MgGeAs2 (I-42d), (110) surface
functional: DFT (r2SCAN)
molecular CH$_4$ adsorption energy (DFT, r2SCAN): -0.14 eV

tetragonal AgInSe$_2$ (110)
functional: DFT (r2SCAN)
molecular CH$_4$ adsorption energy (DFT, r2SCAN): -0.12 eV

CuPt-ordered GaAlAs$_2$ (11$\bar{2}$0) (R3m, #160)
functional: DFT (r2SCAN)
molecular CH$_4$ adsorption energy (DFT, r2SCAN): -0.09 eV

chalcopyrite MgSnAs$_2$ (110)
functional: DFT (r2SCAN)
molecular CH$_4$ adsorption energy (DFT, r2SCAN): -0.14 eV

Dy$_3$Cu$_2$Ga$_3$ (010) (Cmcm, #63)
functional: DFT (r2SCAN)
molecular CH$_4$ adsorption energy (DFT, r2SCAN): -0.21 eV

Ca4RuO6 (R-3c), (11-20) surface
functional: DFT (r2SCAN)
molecular CH$_4$ adsorption energy (DFT, r2SCAN): -0.20 eV

wurtzite MgTe (10$\bar{1}$0) (P6$_3$mc, #186)
functional: DFT (r2SCAN)
molecular CH$_4$ adsorption energy (DFT, r2SCAN): -0.13 eV

Sc6O5 (C2/m), (10-1) surface
functional: DFT (r2SCAN)
molecular CH$_4$ adsorption energy (DFT, r2SCAN): -0.17 eV

AgHg$_2$AlS$_4$ (001) (I$\bar{4}$2m, #121)
functional: DFT (r2SCAN)
molecular CH$_4$ adsorption energy (DFT, r2SCAN): -0.08 eV

Y$_3$Te$_4$ (110) (Pbam, #55)
functional: DFT (r2SCAN)
molecular CH$_4$ adsorption energy (DFT, r2SCAN): -0.24 eV

GaMo$_4$S$_8$ (110) (F$\bar{4}$3m, #216)
functional: DFT (r2SCAN)
molecular CH$_4$ adsorption energy (DFT, r2SCAN): -0.13 eV

MgTiPt$_2$ (102) (P4/mmm, #123)
functional: DFT (r2SCAN)
molecular CH$_4$ adsorption energy (DFT, r2SCAN): -0.24 eV